Simulation summary

We ran r2SCAN+rVV10 on the reaction [C2H3O2]* + Hf(NEtMe)4 → NEtMe* + [C2H3O2]Hf(NEtMe)3* (Hf(NEtMe)4 = tetrakis(ethylmethylamido)hafnium) at a full inhibitor layer of acetic acid (bound by AcOH → C2H3O2* + ½ H2; 7.6 per nm²) on bare Ru(0001) slab (1.57 nm² cell) (remark: not checked against measurements; a surface atom is drawn up, over an unknown barrier; from a constrained structure, not a true saddle) and found that its apparent barrier (transition state vs. separated reactants) is 5.78 eV and its E_a from the adsorbed state is 6.50 eV.